First-principles data

When N substituting for O (2-fold site) in MnSeO4 [Pnma] (6.25% N) is calculated with r2SCAN (remark: not the ground state), the total spin magnetic moment of the cell is 19 μB and the maximum local spin moment is 4.334 μB.
When the (10-10) surface of Ba2Au6Ge3 [P-62m] (13.6 Å film) is calculated with r2SCAN, the surface energy per unit area is 0.52 J/m2.